Computed values

1. Ir3 La2 Si4 Ti1 (C222), Zn(Si) (site 2 of 3), sublattice concentration 1/12: r2SCAN meta-GGA density of states within about 0.4 eV of the Fermi level 0.625 states/eV per atom
2. As4 Ca1 Ni6 (P-6m2), Zn(Ni) (11-fold site), sublattice concentration 1/18: AM05 density of states within about 0.4 eV of the Fermi level 0.598 states/eV per atom
3. Ca1 La1 O6 Ti2 (R32), neutral V(Ti), 40-atom simulation cell: DFT (PBEsol) density of states within about 0.4 eV of the Fermi level 0.000 states/eV per atom
4. Pt1 Se2 Te2 Zr1 (P-3m1), neutral V(Se), 24-atom supercell, elemental reference states: rVV10 defect formation energy 3.41 eV
5. YTi2Rh3 (P4/mmm), (101) surface, 8.8 Å film: r2SCAN meta-GGA mean distance to the nearest neighbour 2.578 Å, distance between the film's outermost nuclei 7.564 Å, shortest distance between two atoms 2.408 Å
6. Yb5Si3 (P63/mcm), (10-11) surface, 11.9 Å film: PET-OMat-S (machine-learned potential) surface energy 1.29 J/m2
7. Co2 Ni2 Pt1, (10-11)-cut slab, thickness ≈ 9 Å, indices referred to the ordered cell, Mn substituted for the outermost Co: DFT (PBEsol) work function 4.65 eV
8. Hf3 N7 Zr4 (R3), neutral V(Zr) (site 2 of 2), 28-atom simulation cell: HSE06 hybrid DFT density of states within about 0.4 eV of the Fermi level 0.201 states/eV per atom
9. Ir11 Pd1 Ta4 (Amm2), closely spaced impurity pair: mBEEF (remark: doubtful: it includes the strain energy of another functional's geometry) interaction energy of the pair (negative for attraction) -0.032 eV
10. Au1 Ni2 Sn4 (R-3m), Ag(Ni), sublattice concentration 1/8: DFT (PBEsol) density of states within about 0.4 eV of the Fermi level 0.389 states/eV per atom
11. Ag1 Pd4 (R-3m), neutral V(Ag), 35-atom simulation cell: HSE03 density of states within about 0.4 eV of the Fermi level 1.133 states/eV per atom
12. N1 O1 Y2 (R-3m), As(N), sublattice concentration 1/7: AM05 density of states within about 0.4 eV of the Fermi level 0.263 states/eV per atom
13. Ag1 Au1 Br10 K4 (P4mm): r2SCAN meta-GGA (remark: doubtful) hole mass (harmonic mean over directions) 0.341 m_e
14. Co1 H3 Sc1 (Cmcm), neutral H(i), 40-atom simulation cell: DFT-LDA density of states within about 0.4 eV of the Fermi level 0.314 states/eV per atom, net spin moment of the cell 0.000 μB, largest spin moment on one atom 0.000 μB
15. Ti3WCo2 (P4/mmm), neutral Co vacancy, 24-atom cell: r2SCAN meta-GGA density of states within about 0.4 eV of the Fermi level 0.878 states/eV per atom
16. Cu6 Ni5 Rh1(0 0 1) surface (P2/m), 6.1 Å slab: SevenNet-l3i5 (machine-learned potential) surface energy 1.51 J/m2